{"formula": "In3PAsSb", "sg": "Cm", "case": "(010) facet, 4.4 Å film", "xc": "WC", "calculated energy gap [eV]": 1.6}
{"formula": "zinc-blende GaP", "sg": "F-43m", "case": "(110) surface, 7.8 Å film", "xc": "PBE", "surface energy σ [J m-2]": 0.7, "observed": "surface energy 1.9 J/m² (zinc-blende, (110) face)"}